First-principles data

1. AgFeOSe (P4/nmm): r2SCAN (remark: has imaginary modes; without LO-TO splitting) maximum zone-center phonon frequency (no LO-TO splitting) 548 cm^-1
2. niobium dioxide (NbO2) (P2_1/c): r2SCAN largest phonon frequency in the Brillouin zone 770 cm^-1, mean vibrational frequency 365 cm^-1, Debye temperature ΘD based on the mean phonon frequency ⟨ω⟩ 701 K, largest gap in the vibrational density of states (VDOS) 76 cm^-1, zero-point vibrational energy 68.0 meV per atom, cv at 298 K 0.456 kJ/(kg K); vs lab value: NbO2 (tetragonal, I41/a): Debye temperature 597.1 K (298 K, from elastic constants, Hill average from single-crystal constants, ultrasonic pulse)
3. RbBa4Sb3O (I4/mcm): r2SCAN+rVV10 phonon free energy at 50 K 18 meV per atom, phonon free energy at 100 K 10 meV per atom, phonon free energy at 200 K -21 meV per atom, phonon free energy at 298 K -64 meV per atom, phonon free energy at 600 K -239 meV per atom, phonon free energy at 1000 K -531 meV per atom
4. magnesium aluminum chromium sulfide Mg2Al3CrS8 (R-3m): r2SCAN 1D u_rms(Mg) at 298 K 0.091 angstrom, 1D u_rms(Al) at 298 K 0.087 angstrom, 1D u_rms(Cr) at 298 K 0.077 angstrom, 1D u_rms(S) at 298 K 0.082 angstrom
5. Ca5Mn4O9 (Cm): r2SCAN+U energy above the ground-state hull 24 meV per atom, crystal density 4.18 g/cm^3
6. SrFe2P4O14 (P-1), evaluated at temperature T = 600 K: r2SCAN+U lattice thermal conductivity along the a axis 1.7 W m-1 K-1, κ_lat (b axis) 1.9 W m-1 K-1, c-axis lattice thermal conductivity 1.4 W m-1 K-1
7. CuCaGe2O6 (C2/c): r2SCAN and HSE06 static dielectric constant ε0 10.2
8. CAs2O5 (P1): HSE06 electronic dielectric constant 3.17, refractive index 1.78, refractive index anisotropy (Δn) 0.203, reflectivity below the band gap 0.079, electronic polarisability 11.2 Å³ per formula unit
9. PtGeSe (Pca21): r2SCAN Raman shift Δν̃ of the most intense peak 225 cm^-1, percentage contribution of the strongest mode to the total integrated Raman intensity 11, scattering efficiency of the most intense Raman band 1500 ×10⁻⁹ per cm per sr, total Raman efficiency S_tot 14000 ×10⁻⁹ per cm per sr, isotropic average of the electronic dielectric tensor 19.15
10. GaLiAs2O7 (C2): r2SCAN upper bound on the polarization switching barrier 719 meV per atom, upper limit of the intrinsic coercive field 407 MV/cm, energy of the nonpolar reference structure relative to the polar phase 498 meV per atom
11. strontium gallium tin oxide SrGa2SnO6 (R-3), evaluated at temperature T = 300 K: r2SCAN lattice contribution to the thermal conductivity 6.2 W m-1 K-1, lattice thermal conductivity κl in the absence of isotopic disorder 6.3 W m-1 K-1, lattice contribution to the thermal conductivity with 100 nm grains 4.2 W m-1 K-1, thermal diffusivity α (lattice only) 2.7 mm²/s, heat capacity at constant volume (Cv) 2.30 MJ/(m³ K), anharmonic phonon linewidth as a percentage of phonon frequency (weighted by heat capacity) 2.5
12. PTO (PbTiO3) (P2/c): r2SCAN (remark: without LO-TO splitting) maximum zone-center phonon frequency (no LO-TO splitting) 895 cm^-1; vs lab value: PbTiO3 (tetragonal, P4mm): highest zone-centre phonon 794 cm⁻¹ (single crystal, A1(LO3) mode, Raman)